Computed values

[HISS] beta-Si₃N₄, Cr replacing Si, net spin 2 μB at charge 0 and 3 μB at charge -1 (remark: such barriers missed their lab check, and real ones can be far lower): Marcus activation energy for electron capture by the defect in charge state 0 = 2.30 eV, classical barrier for hole capture at charge state -1 (configuration-coordinate diagram) = 0.85 eV, Marcus activation energy for hole capture by the defect in charge state -1 = 0.75 eV
[DFT (r2SCAN)] Si, Au on a lattice site adjacent to Te on a lattice site, net spin 2 μB at charge +1 and 1 μB at charge 0 (remark: the spin is unsure; the carrier changes its orbital on the way; a real capture probably passes through an excited state; such barriers missed their lab check, and real ones can be far lower): Marcus activation energy for electron capture by the defect in charge state +1 = 0.27 eV, Marcus activation energy for hole capture by the defect in charge state 0 = 0.06 eV
[DFT (r2SCAN)] 4H-SiC (P63mc), interstitial Co, net spin 2 μB at charge +1 and 1 μB at charge 0, in a metastable form at charge +1 (remark: one charge is never the lowest (negative U); such barriers missed their lab check, and real ones can be far lower): Marcus activation energy for electron capture by the defect in charge state +1 = 0.88 eV, classical barrier for hole capture at charge state 0 (configuration-coordinate diagram) = 0.37 eV, Marcus activation energy for hole capture by the defect in charge state 0 = 0.18 eV
[hybrid DFT (HSE06)] GaN, Ga-site vacancy, net spin 0 μB at charge +1 and 1 μB at charge 0, in a metastable form at charge 0 (remark: the spin is unsure; may be a broken-symmetry spin state; other motions may carry the capture; such barriers missed their lab check, and real ones can be far lower): Marcus activation energy for electron capture by the defect in charge state +1 = 1.63 eV
[HISS] monoclinic HfO₂ (P2₁/c), C at an interstitial site, net spin 0 μB at charge 0 and 1 μB at charge -1, in a metastable form at charge 0 (remark: a lower electronic state was found; one charge is never the lowest (negative U); the host also self-traps holes; such barriers missed their lab check, and real ones can be far lower): Marcus activation energy for hole capture by the defect in charge state -1 = 1.22 eV
[DFT (r2SCAN)] α-quartz SiO₂ (P3₂21), Te replacing O, net spin 2 μB at charge +2 and 1 μB at charge +1, in a metastable form at charge +2 (remark: the carrier changes its orbital on the way; one vibration describes it poorly; from an extrapolated curve; such barriers missed their lab check, and real ones can be far lower): Marcus activation energy for electron capture by the defect in charge state +2 = 2.01 eV, Marcus activation energy for hole capture by the defect in charge state +1 = 0.11 eV
[HISS] InGaZnO4 (P2/m), P on O's site, with its cations ordered, on the O site with 3 In + 1 Zn neighbours at a mean 2.12 Å, net spin 1 μB at charge +4 and 0 μB at charge +3 (remark: it has rearranged away from the named sites; one charge is never the lowest (negative U); an unsure charge correction; one vibration describes it poorly; such barriers missed their lab check, and real ones can be far lower): Marcus activation energy for electron capture by the defect in charge state +4 = 0.01 eV, classical barrier for hole capture at charge state +3 (configuration-coordinate diagram) = 0.43 eV, Marcus activation energy for hole capture by the defect in charge state +3 = 0.30 eV